Computed values

Formula  Space group  Theory  Isochoric specific heat at 298 K [J/(g K)]
Ca(HSeO3)2·H2O  P-1  r²SCAN  0.675
Cd3Te2Se  Cc  r2SCAN+rVV10  0.217
La6Al2GeS14  P3  r²SCAN  0.370
BaSr2Mn2Si4O14  C2  r2SCAN+U  0.524
CaY2S4  Fd-3m  r2SCAN+rVV10  0.463
CaCrF5  C2/c  r2SCAN+U  0.772
α-BiBr  -  r2SCAN+rVV10  0.170
PaS2I  Pmmn  r2SCAN+rVV10  0.221